{"compound": "GaCu2InO4", "space_group": "P2/m", "method": "LAK", "remark": "doubtful: it includes the strain energy of another functional's geometry", "heat of formation [eV/atom]": -1.56}
{"compound": "orthorhombic TaRuRhCo", "space_group": "No. 47", "method": "r2SCAN", "remark": "doubtful: it includes the strain energy of another functional's geometry", "heat of formation [eV/atom]": -0.28}
{"compound": "orthorhombic TiV₂Au₅", "space_group": "No. 72", "method": "PBE", "heat of formation [eV/atom]": -0.12}
{"compound": "TaRuO4", "space_group": "Cmmm", "method": "PBE", "heat of formation [eV/atom]": -1.88}
{"compound": "hexagonal MoC₂", "space_group": "No. 180", "method": "PBE", "heat of formation [eV/atom]": 1.17}
{"compound": "orthorhombic ScPb₂TaO₆", "space_group": "No. 25", "system": "Pmm2 configuration, 67% heteroatomic pairs", "method": "PBE", "remark": "doubtful: it includes the strain energy of another functional's geometry", "heat of formation [eV/atom]": -2.35}
{"compound": "rhombohedral Li₂Ag", "space_group": "No. 160", "method": "rev-vdW-DF2", "heat of formation [eV/atom]": -0.08}
{"compound": "orthorhombic RuFe", "space_group": "No. 65", "method": "PBEsol", "heat of formation [eV/atom]": 0.31}
{"compound": "monoclinic InCu₇O₄", "space_group": "No. 12", "method": "MACE-MPA-0 (machine-learned potential)", "heat of formation [eV/atom]": -0.51}
{"compound": "trigonal MgZnSSe", "space_group": "No. 156", "method": "PBEsol", "heat of formation [eV/atom]": -0.97}
{"compound": "beta′-MoO₃", "space_group": "No. 14", "method": "rev-vdW-DF2", "heat of formation [eV/atom]": -2.11, "measured": "MoO3 (Pnma): formation enthalpy -714 kJ/mol"}
{"compound": "orthorhombic PtAgCuAl", "space_group": "No. 47", "method": "LAK", "remark": "doubtful: it includes the strain energy of another functional's geometry", "heat of formation [eV/atom]": -0.30}
{"compound": "tetragonal HfZrTi₂O₈", "space_group": "No. 115", "method": "MACE-MPA-0 (machine-learned potential)", "heat of formation [eV/atom]": -3.39}
{"compound": "HfPtSSe3", "space_group": "P3m1", "method": "PET-OMAD-S (machine-learned potential)", "remark": "doubtful: it includes the strain energy of another functional's geometry", "heat of formation [eV/atom]": -0.93}
{"compound": "orthorhombic Cd₂SbTaAs₄", "space_group": "No. 25", "method": "MACE-MPA-0 (machine-learned potential)", "heat of formation [eV/atom]": 0.04}
{"compound": "tetragonal CrFe₂Co₂Ni₇", "space_group": "No. 115", "method": "MACE-MPA-0 (machine-learned potential)", "heat of formation [eV/atom]": -0.03}
{"compound": "KBiTiO4", "space_group": "P4/nmm", "method": "AM05", "heat of formation [eV/atom]": -2.18}
{"compound": "trigonal CsVMo₂O₈", "space_group": "No. 164", "method": "WC", "remark": "doubtful: it includes the strain energy of another functional's geometry", "heat of formation [eV/atom]": -2.16}
{"compound": "Tl2Ga2S3Se", "space_group": "Pm", "method": "PBE", "heat of formation [eV/atom]": -0.34}
{"compound": "rhombohedral Y₂Pt₂AsSb", "space_group": "No. 160", "method": "r2SCAN+rVV10", "heat of formation [eV/atom]": -1.31}
{"compound": "monoclinic Tl₂Y₂S₃O", "space_group": "No. 6", "method": "r2SCAN", "heat of formation [eV/atom]": -1.96}
{"compound": "orthorhombic MgF₂", "space_group": "No. 74", "system": "starting from the C2/m structure", "method": "revPBE+D3(BJ)", "heat of formation [eV/atom]": -3.21, "measured": "MgF2 (P42/mnm): formation enthalpy -261.5 kcal/mol"}
{"compound": "6R-TaSe2", "space_group": "R3m", "system": "started as R3m (form 2)", "method": "r2SCAN+rVV10", "remark": "doubtful: it includes the strain energy of another functional's geometry", "heat of formation [eV/atom]": -0.91}
{"compound": "tetragonal PbGe₄S₅", "space_group": "No. 139", "method": "LDA", "heat of formation [eV/atom]": -0.36}